## non-crystalline ZrF4, reaction Zr(NMe2)2* + 2 F* → Zr vacancy + ZrF2(NMe2)2(g) at a top Zr atom (originally bonded to 6 F), 1.39 nm² surface cell
r²SCAN+rVV10 results
remark: not checked against measurements; a state may be metastable; one site of one small amorphous model
desorption energy (E_des) of the etch product: 3.39 eV

## ScF3(100) surface at its five-coordinated site, reaction Sc(tfac)2* + F* → Sc vacancy + ScF(tfac)2(g) (tfac = trifluoroacetylacetonate) at a top Sc atom (originally bonded to 5 F), 1.62 nm² surface cell
HSE06-D3(BJ)//r²SCAN+rVV10 results
remark: not checked against measurements; a state may be metastable; includes a rearrangement of the surface; the vacancy's form may be peculiar to r2SCAN+rVV10
desorption energy (E_des) of the etch product: 4.91 eV

## adsorbate-free CaO(100), reaction Ca(tfac)2* + 2 H* (on O) → Ca vacancy holding 2 H + Ca(tfac)2(g) (tfac = trifluoroacetylacetonate) at a top Ca atom (originally bonded to 5 O), 1.37 nm² surface cell
rev-vdW-DF2//r²SCAN+rVV10 results
remark: not checked against measurements
desorption energy (E_des) of the etch product: 3.82 eV

## LaCl3(10-10) surface, reaction La(SCH3)3* → La vacancy + La(SCH3)3(g) at a top La atom (originally bonded to 8 Cl), 1.96 nm² surface cell
r²SCAN+rVV10 results
remark: not checked against measurements
desorption energy (E_des) of the etch product: 6.12 eV

## fluorinated monoclinic ZrO2(-111), with 18.0 F per nm², reaction Zr(acnac)3* + F* → Zr vacancy + ZrF(acnac)3(g) (acnac = 4-iminopent-2-en-2-olate) at a top Zr atom (originally bonded to 6 F; already out on the surface, 6.4 Å from its lattice site), in a rebuilt form of the surface, 1.33 nm² cell
HSE06-D3(BJ)//r²SCAN+rVV10 results
remark: not checked against measurements; crowded by its periodic images; includes a rearrangement of the surface; the last uptake includes an O atom's return to its site; the surface has many rebuilt forms, and lower ones may exist; the surface is metastable, as it has a lower form
desorption energy (E_des) of the etch product: 4.10 eV

## CaF2(111) surface, reaction CaH2* → Ca vacancy + CaH2(g) at a top Ca atom (originally bonded to 7 F), 1.52 nm² surface cell
HSE06-D3(BJ)//r²SCAN+rVV10 results
remark: not checked against measurements
desorption energy (E_des) of the etch product: 6.11 eV

## HfF4(100) surface, reaction Hf(OiPr)4* → Hf vacancy + Hf(OiPr)4(g) at a top Hf atom (originally bonded to 6 F), 1.52 nm² surface cell
r²SCAN+rVV10 results
remark: not checked against measurements; a state may be metastable
desorption energy (E_des) of the etch product: 4.34 eV

## non-crystalline GaF3, reaction Ga(C2H5)* + 2 F* → Ga vacancy + GaF2(C2H5)(g) at a top Ga atom (originally bonded to 5 F), 1.39 nm² surface cell
ωB97M-V//r²SCAN+rVV10 results
remark: not checked against measurements; one site of one small amorphous model
desorption energy (E_des) of the etch product: 3.24 eV

## MnCl2(10-14), reaction Mn(THF)* + 2 Cl* → Mn vacancy + MnCl2(THF)(g) at a top Mn atom (originally bonded to 5 Cl), 1.58 nm² cell
ωB97M-V//r²SCAN+rVV10 results
remark: not checked against measurements
desorption energy (E_des) of the etch product: 3.10 eV

## CuI(110) surface, reaction Cu(CH3)* → Cu vacancy + Cu(CH3)(g) at a top Cu atom (originally bonded to 3 I), 1.52 nm² surface cell
ωB97M-V//r²SCAN+rVV10 results
remark: not checked against measurements; includes a rearrangement of the surface; the vacancy's form may be peculiar to r2SCAN+rVV10
desorption energy (E_des) of the etch product: 2.29 eV

## α-AlF3(01-12) at its sixfold-coordinated site, reaction AlCl* + 2 F* → Al vacancy + AlF2Cl(g) at a top Al atom (originally bonded to 6 F), 1.92 nm² surface cell
r²SCAN+rVV10 results
remark: not checked against measurements
desorption energy (E_des) of the etch product: 5.62 eV

## CuCl(110) surface, reaction Cu(tfac)* → Cu vacancy + Cu(tfac)(g) (tfac = trifluoroacetylacetonate) at a top Cu atom (originally bonded to 3 Cl), 1.60 nm² surface cell
rev-vdW-DF2//r²SCAN+rVV10 results
remark: not checked against measurements; the whole slab distorted, so it may not be the real surface
desorption energy (E_des) of the etch product: 1.96 eV